Computed values

PBEsol ΔSCF on r2SCAN+rVV10 geometries run on (1̄11)-oriented monoclinic HfO₂ after surface hydroxylation (2.3 × 10¹⁴ terminal and 2.3 × 10¹⁴ bridging OH groups/cm²), surface Hf atom (bonded to 6 O, and to O of the adsorbate; 1.6 Å below the adsorbate-free surface's top heavy atom) beside intact adsorbed RuCpEt(CO)2, coverage = 0.76/nm2 (remark: its lab check passed, but had no case like this; its calibration, in a metal, may not carry over; less sure for a transition metal in a compound) finished: Hf 4f7/2 core ionization energy (relative to the vacuum level of the surface with no adsorbate, calibrated using one experimental peak) = 21.25 eV
HSE06 ΔSCF on r2SCAN+rVV10 geometries run on hydroxylated anatase TiO₂(001) surface (4.7 terminal OH/nm²), Hf atom (bonded to 4 Br, and to 4 O of the surface) of intact adsorbed HfBr4, coverage = 0.78/nm2 (remark: its lab check passed, but had no case like this; the real surface's full reconstruction is left out; its calibration, in a metal, may not carry over; less sure for a transition metal in a compound) finished: Hf 4f7/2 core ionization energy (relative to the vacuum level of the surface with no adsorbate, calibrated using one experimental peak) = 22.42 eV
PBEsol ΔSCF on r2SCAN+rVV10 geometries run on (101) surface of α-cristobalite SiO₂ with a single-silanol density of 4.9 nm⁻², Hf atom (in C6H17HfN2S; bonded to 2 N and S, and to 2 O of the surface) of the adsorbed product of the step O-Hf(NEtMe)3* + H2S → O-Hf(NEtMe)2(SH)* + HNEtMe (earlier: Hf(NEtMe)4 binds at O-H and loses NEtMe as HNEtMe), coverage = 0.61/nm2 (remark: its lab check passed, but had no case like this; its calibration, in a metal, may not carry over; the product may have lower forms; less sure for a transition metal in a compound) finished: Hf 4f7/2 core ionization energy (relative to the vacuum level of the surface with no adsorbate, calibrated using one experimental peak) = 20.73 eV